{"formula": "wurtzite AlSb", "sg": "P63mc", "expt.": "AlSb (F-43m): hole mass = 0.39 m_e, shear modulus = 32.5 GPa (isotropic average), Young's modulus = 83 GPa (polycrystal, 298 K)", "xc": "GGA-PBEsol", "hole mass (harmonic mean over directions) [m_e]": 0.211, "shear modulus (Hill average) [GPa]": 28.38, "Young's modulus (Hill average) [GPa]": 72.34, "elastic constant C11 [GPa]": 95.66, "elastic constant C12 [GPa]": 37.17}
{"formula": "scandium niobate", "sg": "#115", "xc": "LDA", "hole mass (harmonic mean over directions) [m_e]": 1.181}
{"formula": "ScLu2LaO6", "sg": "#156", "xc": "revPBE", "remark": "doubtful", "hole mass (harmonic mean over directions) [m_e]": 1.510}
{"formula": "ordered In0.25Al0.75Sb", "sg": "#38", "case": "+2% axial strain in the [001] direction", "xc": "GLLB-SC", "hole mass (harmonic mean over directions) [m_e]": 0.145}
{"formula": "Ge3Si13", "sg": "Cm", "case": "-1% uniaxial strain along [100]", "xc": "GGA-PBE", "hole mass (harmonic mean over directions) [m_e]": 0.192, "energy relative to the unstrained cell [meV/atom]": 1.042, "uniaxial stress, positive in tension [GPa]": -1.620}
{"formula": "InSc2YN4", "sg": "#10", "case": "-0.5% axial strain in the [001] direction", "xc": "r²SCAN", "hole mass (harmonic mean over directions) [m_e]": 0.430, "energy relative to the unstrained cell [meV/atom]": 0.344, "uniaxial stress, positive in tension [GPa]": -1.628}
{"formula": "Zr2HfPb3Se9", "sg": "#156", "xc": "r²SCAN+rVV10", "hole mass (harmonic mean over directions) [m_e]": 0.642}
{"formula": "baddeleyite (zirconium oxide)", "xc": "WC", "remark": "doubtful", "hole mass (harmonic mean over directions) [m_e]": 2.696}
{"formula": "silver nitrite", "sg": "#44", "case": "uniaxially strained by +2.4% along [100], zero transverse strain", "xc": "rVV10", "hole mass (harmonic mean over directions) [m_e]": 1.765, "energy relative to the unstrained cell [meV/atom]": 0.677, "uniaxial stress, positive in tension [GPa]": 0.633}
{"formula": "wurtzite ZnO", "sg": "P63mc", "expt.": "hole mass = 0.59 m_e (wurtzite)", "xc": "GGA-PBEsol", "hole mass (harmonic mean over directions) [m_e]": 0.399}
{"formula": "silver orthoborate", "sg": "#167", "case": "+1.5% equibiaxial strain in (0001), other strain components zero", "xc": "GGA-PBE", "remark": "doubtful", "hole mass (harmonic mean over directions) [m_e]": 3.131}
{"formula": "tetragonal SrZrO3", "sg": "I4/mcm", "case": "-3% uniaxial strain along [110]", "xc": "r²SCAN", "remark": "doubtful", "hole mass (harmonic mean over directions) [m_e]": 0.784}
{"formula": "InVC2", "sg": "P63mc", "xc": "GGA-PBE", "hole mass (harmonic mean over directions) [m_e]": 0.691}
{"formula": "alpha-quartz SiO2", "sg": "P3221", "case": "at 4 GPa", "xc": "GGA-PBEsol", "remark": "doubtful", "hole mass (harmonic mean over directions) [m_e]": 3.213}
{"formula": "NaLaHf2O6", "sg": "Amm2", "xc": "GGA-PBE", "hole mass (harmonic mean over directions) [m_e]": 1.473}
{"formula": "ordered BeI1.25Br0.75", "sg": "#1", "case": "at 1 gigapascals", "xc": "PBE+D3(BJ)", "remark": "doubtful", "hole mass (harmonic mean over directions) [m_e]": 0.992}